Computed values

crystal	symmetry	case	functional	remark	result	measured
Y4Ag2ZnAl	R-3m	(10-10) surface, 5.8 Å film	hybrid DFT (HSE06)	-	theoretical E<sub>g</sub> 0.00 eV	-
Nb<sub>2</sub>Pd<sub>9</sub>Sb	No. 123	neutral Sb antisite on the Pd site (SbPd) (site 1 of 4), 24-site supercell	r2SCAN-L	-	DOS within ~0.4 eV of E<sub>F</sub> 0.694 states/eV per atom	-
Hf2Zr2V3Fe3W2	R3m	-	BEEF-vdW	-	DOS within ~0.4 eV of E<sub>F</sub> 1.182 states/eV per atom; spin polarization near E<sub>F</sub> 1.68 %; maximum spin magnetic moment on a single atom 1.717 Bohr magnetons	-
CaLa<sub>2</sub>Pd	No. 62	-	DFT (PBEsol)	-	DOS within ~0.4 eV of E<sub>F</sub> 1.111 states/eV per atom; G<sub>Hill</sub> 13.57 GPa; VRH Young's modulus 36.18 GPa; ν<sub>VRH</sub> 0.333; isotropic aggregate V<sub>P</sub> 3.055 km s⁻¹; polycrystalline transverse sound velocity 1.529 km s⁻¹	-
Y<sub>2</sub>HfN<sub>3</sub> (10-10)	No. 164	8.6 Å thick	DFT (r2SCAN)	-	mean nearest-neighbor separation 2.219 Å; vertical distance between the film's topmost and bottommost nuclei 7.573 Å; shortest interatomic distance d<sub>min</sub> 2.032 Å	-
InAs (001)	No. 136	8.6 Å thick	HSEsol	-	EA 4.21 eV	InAs (phase not stated): electron affinity 4.9 eV (vacuum-cleaved surface)
YNb<sub>3</sub>Fe<sub>8</sub>	No. 156	neutral interstitial N atom (N<sub>i</sub>), 36-site supercell	r2SCAN+rVV10	-	DOS within ~0.4 eV of E<sub>F</sub> 0.768 states/eV per atom; spin polarization near E<sub>F</sub> 13.55 %; net magnetic moment of the simulation cell (spin only) 49.2 Bohr magnetons; maximum spin magnetic moment on a single atom 2.699 Bohr magnetons	-
CaZnGa<sub>3</sub>	-	(100) slab, ~8 Å thick, outermost Ca replaced by Mg	DFT (PBEsol)	-	E<sub>vac</sub> − E<sub>F</sub> 4.26 eV	-
Ag<sub>2</sub>SnSSe<sub>2</sub>	No. 8	Cd replacing Ag (CdAg), 1 of 12 replaced	hybrid DFT (HSE06)	-	theoretical largest energy gap near the Fermi level 0.650 eV; theoretical gap between the highest occupied and lowest unoccupied levels 0.000 eV	-
Mo<sub>7</sub>Ni	No. 229	neutral Mo vacancy defect (VMo) (next to 8 Mo), 32-site supercell	DFT (r2SCAN)	doubtful: the average over energy may be far from the value at the Fermi level itself, and can even change the other way	DOS within ~0.4 eV of E<sub>F</sub> 0.910 states/eV per atom	-
Ti<sub>2</sub>Rh<sub>4</sub>Ni<sub>2</sub>B	No. 139	-	PET-OMat-S (machine-learned potential)	-	G<sub>Hill</sub> 88.51 GPa; VRH Young's modulus 233.3 GPa; C<sub>11</sub> 354.2 GPa; C<sub>12</sub> 134.2 GPa; C<sub>13</sub> 157.4 GPa; C<sub>33</sub> 315.4 GPa	-
SrInSnH	No. 156	-	DFT (r2SCAN)	-	unit-cell parameter a 4.669 Å; c-axis lattice parameter 5.260 Å; ρ<sub>calc</sub> 5.388 g/cc; mean nearest-neighbor separation 2.341 Å; average distance d<sub>avg</sub> from Sn to the 3 nearest atoms 2.815 Å	-
Hf<sub>2</sub>ZrRhAu<sub>2</sub>Al<sub>3</sub>	No. 38	neutral interstitial H atom (H<sub>i</sub>), 36-site supercell	hybrid DFT (HSE06)	-	DOS within ~0.4 eV of E<sub>F</sub> 0.352 states/eV per atom	-
Ti<sub>2</sub>GeN	No. 166	-	hybrid DFT (HSE06)	-	DOS within ~0.4 eV of E<sub>F</sub> 0.500 states/eV per atom	-
CsAgAu<sub>2</sub>Se<sub>2</sub>	No. 12	neutral Au antisite on the Ag site (AuAg), 36-site supercell	hybrid DFT (HSE06)	-	theoretical largest energy gap near the Fermi level 2.341 eV; theoretical gap between the highest occupied and lowest unoccupied levels 2.341 eV	-
LaAg2Si2	I4/mmm	-	hybrid DFT (HSE06)	-	theoretical E<sub>g</sub> 0.00 eV	-
SrIr<sub>4</sub>Ga<sub>2</sub>Ge<sub>4</sub> (001)	No. 121	13.4 Å thick	hybrid DFT (HSE06)	-	E<sub>vac</sub> − E<sub>F</sub> 4.73 eV	-
VSnS<sub>4</sub>	No. 14	-	vdW-DF-cx	doubtful: it includes the strain energy of another functional's geometry	formation energy from the elements -0.61 eV per atom	-
ZrB<sub>2</sub>	-	(10-11) slab, ~13 Å thick, outermost Zr replaced by Ta	v2-sregTM	-	E<sub>vac</sub> − E<sub>F</sub> 4.58 eV	-
Zr<sub>4</sub>Pd<sub>2</sub>BiSb<sub>5</sub>	No. 121	-	DFT (r2SCAN)	-	ρ<sub>calc</sub> 8.442 g/cc; mean nearest-neighbor separation 2.923 Å; unit-cell parameter a 5.633 Å; c-axis lattice parameter 17.30 Å; average distance d<sub>avg</sub> from Sb to the 5 nearest atoms 2.977 Å; average distance d<sub>avg</sub> from Bi to the 5 nearest atoms 2.863 Å	-
AlB2-type NbB<sub>2</sub>	-	-	PBEsol+DMFT	-	maximum PM-phase persistent d-shell moment 0.088 Bohr magnetons; maximum equal-time d-shell moment 1.678 Bohr magnetons	-
RbCl<sub>2</sub> (100)	No. 139	6.7 Å thick	HISS	-	IP 6.48 eV	-
La4Al3FeC4N4	I-42m	-	DFT (r2SCAN)	-	formation energy from the elements -0.58 eV per atom	-
In<sub>2</sub>AlN<sub>3</sub>	No. 186	-	hybrid DFT (HSE06)	-	theoretical largest energy gap near the Fermi level 1.552 eV; theoretical gap between the highest occupied and lowest unoccupied levels 1.552 eV	-